Simulation summary

Crystal & Symmetry & Method & Result \\
\hline
sodium orthoborate & R3̄c, no. 167 & HSE06 & computed least direct gap 4.25 eV \\
CsLuZn2Te4 & P-3m1 & HSE06 & computed least direct gap 1.80 eV; computed band gap with spin-orbit coupling 1.40 eV \\
YSiBO₅ & P2₁/c, no. 14 & HSE06 & computed least direct gap 7.40 eV \\
ZnBeSe₂ & I4̄2d, no. 122 & HSE06 & computed least direct gap 3.58 eV \\